{"compound": "Ba5BiPO2", "space_group": "Cm", "method": "HSE", "average P-site bond length (8 nearest neighbors) [Å]": 3.445}
{"compound": "Pd5P", "space_group": "C2/m", "method": "GGA-PBEsol", "average P-site bond length (8 nearest neighbors) [Å]": 2.456}